First-principles data

[r²SCAN with HSE06 band edges + a polaron self-interaction correction] InAl3P4 (P-43m), copper replacing aluminum, an ordered alloy, in the growth that favours it most, with chemical potentials relative to the elements of -0.08 eV for Cu and -1.28 eV for Al (remark: not checked against measurements): formation energy with Fermi level at valence band top (charge -1) = 2.54 eV, formation energy with Fermi level in mid gap = 1.34 eV
[r²SCAN+rVV10 with HSE06 band edges] rhombohedral Bi2Te3, molybdenum replacing bismuth, in the growth that favours it most, with chemical potentials relative to the elements of -0.2 eV for Mo and -0.14 eV for Bi (remark: the defect may not keep this charge in a larger cell; not checked against measurements): formation energy with Fermi level at valence band top (charge +1) = 1.16 eV
[r²SCAN with HSE06 band edges] rhombohedral LaAlO3 (R-3c), interstitial Ag, in the growth that favours it most, with chemical potentials relative to the elements of 0 eV for Ag (remark: a lower state may be missing; not checked against measurements): formation energy with Fermi level at valence band top (charge +3) = 2.46 eV, formation energy with Fermi level at valence band top (charge +2) = 3.64 eV, formation energy with Fermi level at valence band top (charge +1) = 5.45 eV, formation energy with Fermi level at valence band top (charge 0) = 10.56 eV, formation energy with Fermi level in mid gap = 8.11 eV
[r²SCAN with HSE06 band edges + a polaron self-interaction correction] YAG (Y3Al5O12) (Ia-3d), K on Y's site, in the growth that favours it most, with chemical potentials relative to the elements of -2.39 eV for K and -8.37 eV for Y (remark: not checked against measurements): formation energy with Fermi level at valence band top (charge -1) = 5.63 eV
[r²SCAN with HSE06 band edges] MgZn7Se8 (F-43m), tungsten interstitial, an ordered alloy, in the growth that favours it most, with chemical potentials relative to the elements of 0 eV for W (remark: a lower state may be missing; not checked against measurements): formation energy with Fermi level at valence band top (charge +2) = 2.63 eV, formation energy with Fermi level at valence band top (charge +1) = 4.15 eV, formation energy with Fermi level at valence band top (charge 0) = 6.40 eV, formation energy with Fermi level at valence band top (charge -1) = 8.98 eV, formation energy with Fermi level in mid gap = 5.13 eV
[r²SCAN with HSE06 band edges] zinc-blende AlP (F-43m), Sr on Al's site, in the growth that favours it most, with chemical potentials relative to the elements of -2.39 eV for Sr and -1.25 eV for Al (remark: not converged with the cell's size; not checked against measurements): formation energy with Fermi level at valence band top (charge +1) = 2.85 eV, formation energy with Fermi level at valence band top (charge 0) = 3.23 eV, formation energy with Fermi level at valence band top (charge -1) = 4.30 eV, formation energy with Fermi level in mid gap = 3.16 eV
[r²SCAN+rVV10 with HSE06 band edges] zinc-blende InSb (F-43m), Sr on In's site, with chemical potentials relative to the elements of 0 eV for Sr and 0 eV for In (remark: an unsure finite-size correction; not converged with the cell's size; not checked against measurements): formation energy with Fermi level at valence band top (charge +1) = 0.18 eV
[r²SCAN with HSE06 band edges] orthorhombic SrBi2Ta2O9 (Cmc21), arsenic replacing tantalum, in the growth that favours it most, with chemical potentials relative to the elements of -0.15 eV for As and -5.87 eV for Ta (remark: not checked against measurements): formation energy with Fermi level at valence band top (charge 0) = 1.28 eV, formation energy with Fermi level at valence band top (charge -1) = 4.91 eV, formation energy with Fermi level at valence band top (charge -2) = 7.53 eV, formation energy with Fermi level in mid gap = 1.28 eV
[r²SCAN with HSE06 band edges] Ga7AlAs8 (F-43m), nickel replacing gallium, an ordered alloy, on the 4a site with 4 As neighbours at a mean 2.46 Å, in the growth that favours it most, with chemical potentials relative to the elements of -0.36 eV for Ni and -0.67 eV for Ga (remark: not checked against measurements): formation energy with Fermi level at valence band top (charge 0) = 1.43 eV, formation energy with Fermi level at valence band top (charge -1) = 1.94 eV, formation energy with Fermi level at valence band top (charge -2) = 3.23 eV, formation energy with Fermi level in mid gap = 1.20 eV
[r²SCAN+rVV10 with HSE06 band edges] 2H-MoTe2 (P63/mmc), interstitial Ag, in the growth that favours it most, with chemical potentials relative to the elements of 0 eV for Ag (remark: a lower state may be missing; not checked against measurements): formation energy with Fermi level at valence band top (charge +1) = 0.75 eV, formation energy with Fermi level at valence band top (charge 0) = 1.88 eV, formation energy with Fermi level in mid gap = 1.35 eV
[r²SCAN+rVV10 with HSE06 band edges + a hydrogenic model with r²SCAN's band mass] α-GeSe (Pnma), Ag on Ge's site, with chemical potentials relative to the elements of 0 eV for Ag and 0 eV for Ge (remark: not checked against measurements): formation energy with Fermi level at valence band top (charge 0) = 0.98 eV
[r²SCAN with HSE06 band edges] ZnO, ruthenium replacing zinc, in the growth that favours it most, with chemical potentials relative to the elements of 0 eV for Ru and -1.49 eV for Zn (remark: the defect may not keep this charge in a larger cell; not checked against measurements): formation energy with Fermi level at valence band top (charge -1) = 6.30 eV